DFT results

| crystal | symmetry | case | functional | remark | result |
|---|---|---|---|---|---|
| isolated neutral Rh–W diatomic system | - | lowest electronic state found, relative to the separated-atom limit | scalar-relativistic CCSD(T) | not checked against measurements | interaction energy at a separation of 0.9 Å 379.9 eV |
| GaAs | F-43m | Ca on Ga's site at the extrinsic stacking fault on (111), charge -1 | HSE06 on r2SCAN geometries (VASP) | not checked against measurements; uncertain by about 0.005 eV from the potential step across the fault | dopant segregation energy at the site closest to the fault plane, taken from the side of the polar fault with the lower dopant energy, negative values meaning segregation is favored -0.097 eV; dopant segregation energy at the most favorable site near the fault, taken from the side of the polar fault with the lower dopant energy, negative values meaning segregation is favored -0.101 eV |
| O(2×1)/Mo(110) with threefold-hollow adsorption at θ_O = 0.5 | - | N atom (bonded to 2 N, and to 2 Mo of the surface) of intact adsorbed benzotriazole, adsorption density 0.89 nm⁻² | r2SCAN ΔSCF on r2SCAN+rVV10 geometries | not checked against measurements | core-level N 1s binding-energy shift (relative to N bonded to 2 N in gaseous benzotriazole, after adding the adsorbate-free surface's work function) -1.04 eV; initial-state part of the N 1s shift (relative to N bonded to 2 N in gaseous benzotriazole, after adding the adsorbate-free surface's work function) 2.66 eV; final-state (screening) part of the N 1s shift (relative to N bonded to 2 N in gaseous benzotriazole, after adding the adsorbate-free surface's work function) -3.70 eV |
| beta-silicon nitride | No. 176 | substitutional Mn on the Si site (Mn_{Si}), charge -2, spin 5/2, about Cs symmetry, nucleus: Si with 4 N at 1.64 to 1.75 Å, 3.1 Å from the atom with the most spin | HSE06 | the isotropic part lacks core polarization | isotropic hyperfine interaction with the ²⁹Si nucleus -2.58 MHz; anisotropic HF interaction constant b for ²⁹Si (defined by A∥ = a + 2b) -0.45 MHz |
| non-crystalline InGaZnO₄ | - | O atom (bonded to 2 In and 1 Ga; to 2 In and 2 Ga without the defect; 2.37 Å from the defect) at interstitial H (charge -1; as a hydroxyl; nearest metals Ga at 2.4 Å, Zn at 2.7 Å, In at 2.7 Å, Ga at 2.9 Å and Ga at 3.0 Å) | HSE06 on r2SCAN geometries | such values missed their lab check; a learned potential made the glass; metals trap two of the electrons, and in HSE06 such forms are almost never as stable as charge +1; includes a lasting rearrangement of the glass; the sign means little, as η is near 1 | ¹⁷O NMR quadrupolar coupling parameter C_Q 4.53 MHz |
| the gas-phase reaction NbCp(CO)4 → Nb(CO)4 + Cp | - | - | RPBE//PBE0-D3(BJ) | not checked against measurements | reaction enthalpy Δ_rH at T = 298 K 371.5 kJ/mol |
| α-cristobalite SiO₂ (101) with silanol number α_OH = 4.9 nm⁻² (single silanols) | - | surface O atom (bonded to Si, and to Si of the adsorbate; 0.1 Å above the adsorbate-free surface's top heavy atom) beside the adsorbed product of the step O-SiH(NMe2)2* + H → O-SiH(NMe2)* + HNMe2 (earlier: SiH(NMe2)3 binds at O-H and loses NMe2 as HNMe2), adsorption density 0.61 nm⁻² | r2SCAN ΔSCF on r2SCAN+rVV10 geometries | its lab check passed, but had no case like this; the product may have lower forms | E_B(O 1s) (adsorbate-free surface E_vac = 0, calibrated to one experimental line) 538.04 eV; O 1s binding energy shift relative to the substrate peak 0.07 eV; initial-state contribution to the O 1s core-level shift relative to the substrate peak 0.23 eV; O 1s core-level shift from the substrate line (final-state part only) -0.16 eV |
| oxygen vacancy near the a-Al₂O₃/a-InGaZn₄O₇ interface | - | d = 3.8 Å from interface 2 into a-InGaZn₄O₇, first shell 1 Ga / 1 In / 1 Zn | HSE06 | one site in one model; a metastable level; the glass itself may hold the carrier; the defect moves or rebonds away from this site; a nearby site is lower; a lower state of another sort isn't counted; not converged with the cell's size; a lower structure may be missing; this method missed its lab check; includes rebonding | vertical transition level relative to the a-InGaZn₄O₇ valence band maximum, q = +1 → +2 0.68 eV; mass-weighted distortion ΔQ (+2/+1) 23.6 amu^½ Å |
| first intermediate formed when water, aided by H₃PO₄, cleaves the Si-N bond of the silicon nitride model cluster SiF₃-NHSiH₃ in aqueous solution | - | 3 further explicit waters, etchant at 1 mol/L, associative path; at this point: adduct | ωB97M-V/SMD//B3LYP-D4 | - | Wiberg bond order (WBO) of the silicon–nitrogen bond to the leaving group 0.75; IAO partial charge of the central Si 1.96 e; leaving-nitrogen IAO charge -1.18 e; Si-O Wiberg bond order (new bond) 0.60 |
| surface reaction NH₃(ads) + Cl(ads) → NH₂(ads) + HCl(ads) on Co/Si-terminated CoSi₂(110) | - | - | r2SCAN+rVV10//rev-vdW-DF2 | not checked against measurements | reaction energy with each species adsorbed separately 0.87 eV |
| reaction 1/2 [RuF5]2(g) + 5/3 SiH3CH3(g) → Ru(s) + 5/3 SiF3CH3(g) + 5/2 H2(g) | - | - | ωB97M(2) with measured sublimation enthalpies | the same calculation in ωB97M-V missed its lab check | Δ_rH(298 K) -11.58 eV |
| pristine TiN(100) | - | O atom (bonded to H and C; donating an H bond to N) of intact adsorbed EtCOOH, adsorption density 0.86 nm⁻² | RPBE ΔSCF on r2SCAN+rVV10 geometries | its lab check passed, but had no case like this; at best metastable, as a reacted form is lower; the hole is probably overscreened in this small cell | O 1s binding energy (referenced to the Fermi level, calibrated to one measured line) 533.64 eV |